Simulation summary

Experimentally, KBr (Fm-3m) has a formation enthalpy of -394 kJ/mol, or -2.04 eV/atom (298 K). r2SCAN+rVV10 predicts that B2 KBr has a formation energy of -1.95 eV per atom.

r2SCAN meta-GGA predicts that Ruddlesden–Popper Ag2La2Ti3O10 has a formation energy of -2.93 eV per atom.